Calculated properties

Compound & Space group & Case & Theory & Remark & Result & experiment \\
\hline
2H-tungsten(IV) telluride & - & ultrathin sheet, 3L & rev-vdW-DF2 & - & mean NN distance 2.742 angstrom; thickness t measured between outermost atomic centres 17.79 angstrom; mean layer spacing 7.070 angstrom & - \\
SiP2 & Pbam & neutral Si vacancy (site 1 of 2), 48-atom cell, P-rich & SevenNet-0+D3(BJ) (machine-learned potential) & - & formation enthalpy 1.16 eV & - \\
TaNbAsP & Imm2 & (100) surface, 8.4 Å film & PBEsol & - & average DOS within approximately ±0.2 eV of the Fermi level 0.613 states/eV per atom & - \\
MnBi$_2$Te$_4$ & R$\bar{3}$m & ultrathin sheet, 2L & LAK & - & max. atomic spin moment m$_s$ 4.323 Bohr magnetons & - \\
stishovite (SiO2) & P42/mnm & (001) surface, 6.7 Å film & PBE & - & surface energy per unit area 2.70 J/m² & SiO2 (phase not stated): mean surface energy 0.287 J/m² (surface free energy in vacuo) \\
AsSbI$_6$ & R3 & ultrathin sheet, 1 ML & PBEsol+D3(BJ) & - & ionization potential (IP) 5.80 eV & - \\
Li6CdCl8 & Fm-3m & - & SevenNet-0+D3(BJ) (machine-learned potential) & - & mean atomic volume 17.7 Å^3/atom & - \\
InSbSe$_2$Te & - & ultrathin sheet & r2SCAN & doubtful & ionization potential (IP) 5.87 eV & - \\